We ran PBE0-D3(BJ) on the gas-phase reaction Hf(NMe2)(OH)3 → Hf(NMe2)(OH)2 + OH and found that its d(Hf-O) to the leaving ligand in the reactant is 1.938 Å, its total Wiberg-Mayer bond order to the leaving ligand is 0.97, its relaxed force constant of the bond that breaks is 313 N/m, its Bader charge of the leaving ligand in the reactant is -0.69 e and its vertical electronic dissociation energy (unrelaxed fragments) is 554 kJ mol⁻¹.

When the gas-phase reaction HfCp(OMe)3 → HfCp(OMe)2 + OMe is calculated with PBE0-D3(BJ), the d(Hf-O) to the leaving ligand in the reactant is 1.926 Å, the total Wiberg-Mayer bond order to the leaving ligand is 0.97, the relaxed force constant of the bond that breaks is 342 N/m, the Bader charge of the leaving ligand in the reactant is -0.67 e and the vertical electronic dissociation energy (unrelaxed fragments) is 492 kJ mol⁻¹.

When the gas-phase reaction Hf(SiH3)(OMe)3 → Hf(SiH3)(OMe)2 + OMe is calculated with PBE0-D3(BJ), the d(Hf-O) to the leaving ligand in the reactant is 1.901 Å, the total Wiberg-Mayer bond order to the leaving ligand is 1.04, the relaxed force constant of the bond that breaks is 425 N/m, the Bader charge of the leaving ligand in the reactant is -0.65 e and the vertical electronic dissociation energy (unrelaxed fragments) is 535 kJ mol⁻¹.

We ran PBE0-D3(BJ) on the gas-phase reaction Hf(OMe)4(OH2) → Hf(OMe)4 + H2O and found that its d(Hf-O) to the leaving ligand in the reactant is 2.408 Å, its total Wiberg-Mayer bond order to the leaving ligand is 0.24, its relaxed force constant of the bond that breaks is 52 N/m, its Bader charge of the leaving ligand in the reactant is 0.03 e and its vertical electronic dissociation energy (unrelaxed fragments) is 78 kJ mol⁻¹.

When the gas-phase reaction Hf(OH)2 → Hf(OH) + OH is calculated with PBE0-D3(BJ), the d(Hf-O) to the leaving ligand in the reactant is 1.893 Å, the total Wiberg-Mayer bond order to the leaving ligand is 1.12, the relaxed force constant of the bond that breaks is 396 N/m, the Bader charge of the leaving ligand in the reactant is -0.70 e and the vertical electronic dissociation energy (unrelaxed fragments) is 558 kJ mol⁻¹.

When the gas-phase reaction Hf(NMe2)4(OMe2) → Hf(NMe2)4 + Me2O is calculated with PBE0-D3(BJ), the d(Hf-O) to the leaving ligand in the reactant is 2.504 Å, the total Wiberg-Mayer bond order to the leaving ligand is 0.18, the relaxed force constant of the bond that breaks is 35 N/m, the Bader charge of the leaving ligand in the reactant is 0.00 e and the vertical electronic dissociation energy (unrelaxed fragments) is 72 kJ mol⁻¹.